With r²SCAN+SOC, we obtain for S substituting for As in BaAg4As2 (P42/mnm) (1 in 8) (remark: doubtful: it includes the strain energy of another functional's geometry) a substitutional energy of -0.77 eV. Calculations on As substituting for Si (site 5 of 6) in Sn2Ge2Si3 (P1) (1 in 12) with HSE06 hybrid DFT (remark: doubtful: it includes the strain energy of another functional's geometry) yield a substitutional energy of 0.44 eV. With TM, we obtain for Zn-site In in La2Rh3ZnP4 (P-4m2) (1 in 4) (remark: doubtful: it includes the strain energy of another functional's geometry) a substitutional energy of 0.62 eV. With BLYP, we obtain for Sb-site Sn in Nb2CSb (R-3m) (1 in 13) (remark: doubtful: it includes the strain energy of another functional's geometry) a substitutional energy of 0.15 eV. Calculations on Sn substituting for P (site 5 of 5) in InGa5P5As (Cm) (1 in 15) with r²SCAN+D3(BJ) yield a substitutional energy of 1.80 eV. Calculations on Ba substituting for Cs in CsCaAt3 (P63/mmc) (1 in 6) with r²SCAN+rVV10 (remark: doubtful: it includes the strain energy of another functional's geometry) yield a substitutional energy of 1.66 eV. Calculations on As-site Bi in Sr2As (I4/mmm) (1 in 10) with GGA-PBEsol yield a substitutional energy of 0.42 eV. Calculations on In-site Pb in ordered In0.5Al0.5Sb (R3m) (under -1% of biaxial strain in the (0001) plane ({111} on the underlying cubic axes), 1 in 7) with r²SCAN+rVV10 (remark: doubtful: it includes the strain energy of another functional's geometry) yield a substitutional energy of 1.10 eV. Calculations on Hf substituting for Nb (site 3 of 4) in Ta2Nb4As3P3 (P1) (1 in 16) with BLYP (remark: doubtful: it includes the strain energy of another functional's geometry) yield a substitutional energy of -0.45 eV. Calculations on S-site As in ordered ZrS0.4Se1.6 (P-1) (1 in 4) with rVV10 yield a substitutional energy of 2.44 eV. With MACE-MPA-0 (machine-learned potential), we obtain for Cl-site Se (2-fold site) in H4CdCN2OCl2 (P-1) (1 in 8) (remark: doubtful: it includes the strain energy of another functional's geometry) a substitutional energy of 2.07 eV. Calculations on W-site Re in delta-WN (1 in 18) with GGA-PBEsol yield a substitutional energy of 0.99 eV. Calculations on Sr-site Ag in SrAl4O7 (C2/c) (1 in 4) with GGA-PBEsol yield a substitutional energy of 7.84 eV. With PET-OMat-S (machine-learned potential), we obtain for Nb-site Ca (5-fold site) in γ-Nb4N3 (I4/mmm) (1 in 20) a substitutional energy of -0.40 eV. Calculations on Se-site Br (site 1 of 8) in a sheet of ordered Hf0.5Ti0.5TaSe4 (1 in 32) with MACE-MPA-0 (machine-learned potential) yield a substitutional energy of -0.51 eV. With optB86b-vdW, we obtain for Hf-site Zr in YHfB4 (P-3m1) (1 in 9) (remark: doubtful: it includes the strain energy of another functional's geometry) a substitutional energy of 0.06 eV.